First-principles data

## clean Si0.75Ge0.25(001)-(2×1), coherently strained to the Si lattice constant (−1.0%), reaction GeH4(g) → GeH3* + H* (dissociative adsorption) at the two atoms of one dimer (bare Si and bare Si), 2.36 nm² cell
RPBE//r2SCAN+rVV10 results
remark: not checked against measurements; one random arrangement of the alloy
binding energy before reaction (negative if bound): 0.01 eV
ΔE_rxn from the separated reactants to the product: -1.72 eV

## [Ga(NH3)2(H2O)4]³⁺(aq) + NH3(aq) ⇌ [Ga(NH3)3(H2O)3]³⁺(aq) + H2O
r2SCAN-D4/SMD//B3LYP-D4 with 12 explicit outer waters results
remark: the same calculation in ωB97M-V/SMD missed its lab check; the method's mean absolute error on like measurements is 1.9 log units
base-10 logarithm of the binding constant K at 25 °C: 2.4

## orthorhombic antimony selenide, substitutional H on the Se site (HSe), on the 4c site with 3 Sb neighbours at a mean 2.87 Å
DD-RSH-CAM results
nearest-neighbor H-Sb distance (charge state +1): 1.75 Å
hydrogen displacement from the lattice site in the +1 charge state: 0.89 Å
nearest-neighbor H-Sb distance (charge state -1): 1.75 Å
hydrogen displacement from the lattice site in the -1 charge state: 1.22 Å

## gas-phase EI fragmentation pathway Ge(NCO)4 + e⁻ → [Ge(NCO)3]⁺ + NCO + 2e⁻
ωB97M-V//ωB97X-D3(BJ) results
remark: not checked against measurements
thermodynamic energy threshold E_thr at 0 K: 12.14 eV

## titanium disilicide (TiSi2) (space group Cmcm), hop of a host Si atom into an adjacent Si vacancy, 2.38 Å jump with fractional vector 0, 0.12, 0.5, from the 4c Si site whose nearest neighbor is Si at 2.38 Å to an equivalent one
DFT-PBEsol results
remark: not checked against measurements
migration barrier: 0.27 eV

## layered hexagonal (held flat) GaN with Sc on 16.7% of the cation sites, stress-free, one quasi-random Ga40Sc8N48 cell
DFT (LDA) results
remark: not checked against measurements
ΔE relative to wurtzite: 323.5 meV per formula unit

## silver (Ag) (space group Fm-3m), Ag-site W at the (111) ISF
DFT-r2SCAN results
Bader charge on W at the site closest to the fault plane: 0.59 e
nearest-neighbour distance of W at the site closest to the fault plane: 2.891 Å
QTAIM charge of W at a site remote from the fault: 0.60 e
W nearest-neighbour distance far from the fault plane: 2.888 Å
defect relaxation volume away from the fault, in the bulk-like region: -0.6 Å3

## NH3 adsorbed on fluorinated MgO(111), with 13.1 bridging F per nm², coverage 1.09 per nm², intact
ωB97M-V//r2SCAN+rVV10 results
remark: not checked against measurements
adsorption energy, negative when adsorption is favourable: -0.15 eV